Calculated properties

| compound | space group | case | method | result |
|---|---|---|---|---|
| Zr3MoC4 | R-3m | - | r²SCAN | volume per atom 12 Å³/atom |
| triclinic YSeO₃F | P-1 | - | GGA-PBEsol | volume per atom 16 Å³/atom |
| AgCdSbS4 | C2 | I-4 order | HSE | volume per atom 27 Å³/atom |
| tetragonal Zn₃Se₂Te | I-4m2 | under uniaxial strain of +3% in the [100] direction, other dimensions fixed | HSE | theoretical band gap 1.8 eV |